S at a subsurface interstitial site of Al-terminated Al3Ti(110) (1.4 S nm⁻², minimum-energy site for 2.15 Å ≤ depth ≤ 5 Å) was studied in rev-vdW-DF2 (remark: metastable, as a structure with a displaced host atom lies over 1 eV lower), where its vibrational frequency of S in the fixed host (lowest of three modes) equals 231 cm⁻¹, its vibrational frequency of S in the fixed host (middle of three modes) equals 348 cm⁻¹ and its vibrational frequency of S in the fixed host (highest of three modes) equals 477 cm⁻¹.
Within GGA-PBEsol, the band of the C-C stretch of CH3 bonded to C (mixed with the rock of CH3 bonded to C; one mode per cell) at the reacting site before the step O-H* + O-Ru(EtCp)* → (O)2Ru* + EtCpH (earlier: Ru(EtCp)(dmpd) binds at O-H and loses dmpd as Hdmpd; dmpd = 2,4-dimethylpentadienyl) on amorphous SiO2 with 4.1 OH per nm² (1.5 nm² cell) (remark: not checked against measurements; one small patch, and a learned potential made the glass) is found to have an infrared intensity (per cell, field normal to the surface) of 1.8 km/mol.
Within harmonic transition-state theory on RPBE//rev-vdW-DF2, the reaction Al(CH3CH(CH2)CH3)3* → Al(CH3CH(CH2)CH3)2* + CH3CH(CH2)CH3* on Al/Sc-terminated Al3Sc(111) precovered with 2.5 CH3CH(CH2)CH3 per nm² (simulation cell of 2.03 nm² in the surface plane) (remark: may be too fast, as any rise to the separated fragments isn't counted; the reactant is unbound in this method, so this means little) is found to have a log10 of the forward rate constant in s⁻¹ (200 °C) of 6.7, a log10 of the forward rate constant in s⁻¹ (300 °C) of 7.5 and a log10 of the forward rate constant in s⁻¹ (400 °C) of 8.0.
Within DD-PBE0 on HSE06 geometries, a complex of Hf-site W and Hf-site La in monoclinic HfO2 (space group No. 14) (charge 0, spin 1/2, about C1 symmetry, nucleus: O with 3 Hf at 2.09 to 2.39 Å, 1 W at 2.17 Å and 1 O at 2.32 Å, 2.17 Å from the atom with the most spin) (remark: the sign means little, as η is near 1) is found to have a quadrupole coupling eQVzz/h of ¹⁷O of -2.46 MHz.
AlAs (space group No. 216) (uniaxial tension along [111] superimposed on a constant hydrostatic pressure of 4 GPa, other stress components relaxed, stress and strain relative to the hydrostatic state) was studied in GGA-PBEsol (remark: not checked against measurements), where its ideal tensile strength (first peak of the true stress) equals 19.3 GPa and its engineering tensile strain at the peak stress equals 20 %.
Cd-site Pd in CdMg3Te4 (space group No. 215) (ordered alloy) was studied in DD-RSH-CAM, where its emission width at 300 K (electron capture at charge 0) equals 0.29 eV.
hydrogen at a Σ7 (321)[-111] symmetrical tilt grain boundary in body-centered cubic tungsten (interstitially segregated, 1.06 solute atoms per square nanometre) was studied in r2SCAN + Landauer transport (remark: this method missed its lab check on pure metals' clean boundaries; may not be converged), where its specific resistance added to the clean boundary's equals -0.010 fΩ m², its specific resistance equals 1.16 fΩ m², its mean electron reflection probability equals 49.1 % and its Landauer conductance per area equals 0.4235 ×10¹⁵ S/m².
Within optB88-vdW//rev-vdW-DF2, Cl loss from Al(CH3)2Cl* to give Al(CH3)2* and Cl* on the Al-terminated (100) facet of RuAl already carrying 13.0 F adatoms per nm² (simulation cell of 1.07 nm² in the surface plane) (remark: the same calculation in rev-vdW-DF2 missed its lab check on clean surfaces' barriers; the layer rearranges into a higher form than its reference, and a lower one may exist; any barrier to entering the layer is left out) is found to have an energy of the transition state relative to the gas-phase reactant of -1.23 eV.
O bound to the Ta vacancy in Ta5N6 (space group No. 193) (lowest-energy Ta site, O coordinated by 2 Ta and 4 N, vacancy formation energy included, O from H2O with H2 released, Ta referenced to the pure element) was studied in PBEsol on rescaled r2SCAN geometries (remark: not checked against measurements; the real crystal is probably full of vacancies, unlike this ideal one; a site further from the vacancy may bind it more), where its solution energy (without zero-point energy) equals 4.46 eV and its solution energy (with zero-point energy from r2SCAN) equals 4.27 eV.
A C atom (bonded to H and 2 C, and to Ru of the surface; C-C 1.44 to 1.45 Å, C-surface Ru 2.42 Å) of intact adsorbed Mo(C6H6)2 on pristine Ru(0001) (coverage = 0.99/nm2) was studied in RPBE ΔSCF on r2SCAN+rVV10 geometries (remark: not checked against measurements; partly dissociated, with a bond stretched by over 18%; at best metastable, as a reacted form is lower), where its core-level C 1s binding-energy shift (relative to C bonded to H, 2 C and Mo in gaseous Mo(C6H6)2, after adding the adsorbate-free surface's work function) equals -0.51 eV.
Within r²SCAN, an O atom (bonded to 1 In and 3 Zn at 2.00 to 2.08 Å) in amorphous In-Zn oxide (In:Zn = 1:3) (defect-free, quenched sample 7) (remark: such values missed their lab check; a learned potential made the glass; the sign means little, as η is near 1) is found to have a quadrupole coupling C_Q of ¹⁷O of -1.75 MHz and a field-gradient asymmetry η of 0.96.
Within r2SCAN on r2SCAN+rVV10 geometries, the reaction Nb-O + NH3 → Nb-NH2 + H-O of one molecule with one Nb-O bond in amorphous Nb2O5 (at one 1.84 Å bond picked for a low transition state, with the attacked Nb bonded to 5 O, and the leaving O to 2 Nb at an angle of 132° to the bond) (remark: barely checked against measurements; a learned potential made the glass; other bonds change too; probably about 0.2 eV too low, to judge by coupled cluster on molecules; the search is unsure in glasses with a metal) is found to have a transition-state energy (relative to the free gas and the empty glass) of 0.07 eV and an activation barrier (from the molecule's lowest state beside the bond) of 1.20 eV.
Within harmonic transition-state theory on RPBE//rev-vdW-DF2, the reaction NiCp(NO)* + H* → Ni(NO)* + CpH* on Ni/Si-terminated NiSi(111) precovered with 2.6 H per nm² (1.16 nm² cell) (remark: the layer rearranges into a higher form than its reference, and a lower one may exist; a lower path, on which other bonds change too, may exist; only an estimate, as no saddle converged; may be too fast, as any rise to the separated fragments isn't counted; further bonds break past the saddle) is found to have a log10 of the forward rate constant in s⁻¹ (200 °C, per site at unit coverages) of -9.4, a log10 of the forward rate constant in s⁻¹ (300 °C, per site at unit coverages) of -5.3 and a log10 of the forward rate constant in s⁻¹ (400 °C, per site at unit coverages) of -2.5.
Within r²SCAN, a complex of Hf-site Ta and O-site N in ZrHfO4 (space group No. 7) (polar orthorhombic phase, Hf and Zr in alternate (001) planes, charge 0, on the O site with 2 Hf at 2.13 to 2.25 Å and 2 Zr at 2.13 to 2.26 Å, atom: Ta with 1 N at 1.97 Å and 6 O at 1.98 to 2.22 Å, part of the defect) is found to have a Bader charge of Ta (ground state) of 2.85 e.
Within r²SCAN, Si diffusing by the vacancy mechanism in HfB2 (space group No. 191) (on the Hf sublattice, in a pair with one Hf vacancy) (remark: not checked against measurements; may not be converged with the cell's size) is found to have a solute-vacancy binding energy (positive if they attract) of 1.23 eV.
Within ωB97X-D3(BJ), the TS of the SiH(CH2)(CH3)2 + HCl abstraction channel in the gas-phase reaction of Cl atoms with SiH(CH3)3 (along the doublet reaction coordinate) is found to have a magnitude of the imaginary frequency of 1027 cm-1, a total Hirshfeld charge on the first reactant's atoms of 0.19 e and a net spin population on the first reactant's atoms of 0.65.
the transition state of the gas-phase ligand exchange Co(Me-amd)2 + SiH2Cl2 → Co(Me-amd)Cl + SiH2ClN(C(CH3)(NCH3))(CH3) (quartet path, step 2 of 2; Me-amd: N,N'-dimethylacetamidinate) was studied in ωB97X-D3(BJ), where its net spin population on the first reactant's atoms equals 2.89.
Within PBEsol on r2SCAN geometries, W on Al's site (2.4 Å into the amorphous Al2O3 from the electrode's outer plane; nearest its centre are W at 0.0 Å, O at 1.9 Å and O at 1.9 Å) in a stack of amorphous Al2O3 layer between (110)-oriented tungsten electrodes with an additional 6.2 oxygen atoms per square nanometre (remark: atoms' shifts narrowly missed their lab check; one small model of the interface; the stack has a lower, rebuilt form; includes a wider rearrangement of the stack) is found to have an initial-state W 4f binding-energy shift caused by the defect (one atom 2.9 Å from the defect's centre) of -0.19 eV, an initial-state W 4f binding-energy shift caused by the defect (one atom 3.0 Å from the defect's centre) of 0.32 eV, an initial-state O 1s binding-energy shift caused by the defect (one atom 3.2 Å from the defect's centre) of 0.09 eV, an initial-state Al 2p binding-energy shift caused by the defect (one atom 3.3 Å from the defect's centre, the lower in value of 2 sorts there) of -0.49 eV, an initial-state Al 2p binding-energy shift caused by the defect (one atom 3.3 Å from the defect's centre, the higher in value of 2 sorts there) of -0.23 eV and an initial-state Al 2p binding-energy shift caused by the defect (one atom 3.4 Å from the defect's centre, the lower in value of 2 sorts there) of -0.63 eV.
Within optB88-vdW//rev-vdW-DF2, Al(N(CH3)2)(acac) adsorbed on Al-terminated NiAl(100) (acac: acetylacetonate) (remark: the same calculation in rev-vdW-DF2 missed its lab check) is found to have a formation energy (against Al(s), CH4(g), H2O(g), NH3(g) and H2(g)) of 1.44 eV.
Within r2SCAN on r2SCAN+rVV10 geometries, a Ti atom (bonded to 4 N, and to O of the surface) of intact adsorbed Ti(NMe2)4 on surface-hydroxylated m-ZrO2(-111) (4.5 OH_br/nm²) (coverage = 0.75/nm2) (remark: a bond of the surface opens) is found to have a Bader charge of Ti (ground state) of 2.06 e, a Bader charge of Ti (with the core hole, counting its charge) of 1.77 e and an adsorbate's gain of Bader electrons with the core hole (which overstates the charge transfer) of 0.23.
The reaction Ge-H* + AlMe3 → Ge-Me* + AlHMe2 (ligand's swap with surface hydrogen) on Ge(100) (2×1) surface with two H per dimer, one on each dimer atom (1.28 nm² slab cell) was studied in HSE06-D3(BJ)//r2SCAN+rVV10 (remark: not checked against measurements), where its activation barrier (from the adsorbed state) equals 1.04 eV, its transition-state energy (relative to the separated reactants) equals 0.33 eV, its reverse barrier (from the adsorbed products) equals 0.96 eV and its overall barrier (largest rise from any state to a later one, desorption included) equals 1.04 eV.
The band of the rock of CH3 bonded to N (mixed with the antisymmetric deformation of CH3 bonded to N; the highest in wavenumber of 3 such; one mode per cell) at the reacting site after the step SiMe3(NMe2) → SiMe3* + NMe2* on pristine β-Si3N4(0001) (lateral cell size 1.5 nm²) was studied in rev-vdW-DF2 (remark: not checked against measurements; the product may have lower forms), where its infrared intensity (per cell, field normal to the surface) equals 18 km/mol.
Zr(C2H4)F3 adsorbed on Al-terminated D023-ZrAl3(110) was studied in RPBE//rev-vdW-DF2 (remark: the same calculation in rev-vdW-DF2 missed its lab check), where its formation energy (against Zr(s), CH4(g), HF(g) and H2(g)) equals -3.81 eV.
A F interstitial defect in Bi3SbTe6 (space group No. 166) (ordered alloy, elemental reference states for all atomic chemical potentials) was studied in rev-vdW-DF2 with HSE06 band edges (remark: a lower state may be missing; not checked against measurements), where its formation energy with Fermi level in mid gap equals -2.32 eV and its most stable charge with Fermi level in mid gap equals -1 e.